DFT results

## triclinic NiV3S6 [P1]
r2SCAN results
energy of formation: -1.0 eV per atom

## orthorhombic Li2HfO3 (lithium hafnate) [Immm]
r2SCAN results
density: 6.77 g/cm³
energy above competing phases: 10 meV/atom
cohesive energy: 6.00 eV/atom
lab value: Li2HfO3 (Cc): density = 6.54 g/cm³ (directly measured, not X-ray density)

## hexagonal Li3MoBr6 [P-62m]
r²SCAN+D4 results
density: 4.17 g/cm³
energy above competing phases: 17 meV/atom

## Sc5As3P [P63/mcm]
r2SCAN results
remark: the magnetic order is undecided
largest atomic moment: 0.27 μB
magnetisation: 0.10 T
size of the spin polarisation at Fermi level: 9 %
lead of parallel spins over the best other order: 2 meV per magnetic atom

## Cr2O2F3 [C2/c]
r²SCAN+U results
energy of formation: -2.6 eV per atom

## FeCo3H [Pm-3m]
r2SCAN results
net moment: 1.5 μB per atom

## tetragonal indium monotelluride
PBE results
net moment: 0.0 μB per atom

## chalcopyrite lithium indium telluride [I-42d]
HSE06 results
net moment: 0.0 μB per atom

## Ti2Ni5Pt [Ama2]
r2SCAN results
calculated band gap: 0.0 eV

## Ra6Pr2Co4O15 [Cc]
r2SCAN results
remark: 4f moments left out; the magnetic order is undecided
net moment: 0.3 μB per atom

## tetragonal BaZrWN4 [I-4]
r2SCAN results
net moment: 0.0 μB per atom

## monoclinic LiCoO2 (lithium cobaltate) [C2/m]
HSE06 results
calculated least direct gap: 3.22 eV